a photovoltaic cell's simulation (drift-diffusion, with HSE06's gap and AMSET on r2SCAN's bands) run on Cd3Te2S (Cmc21), light: sun, lifetime: 1, gap: HSE06, bands: semilocal finished: cell efficiency in sunlight = 18.1 %, open-circuit voltage in sunlight = 0.92 V, short-circuit current per watt in sunlight = 251 mA/W, fill factor in sunlight = 79 %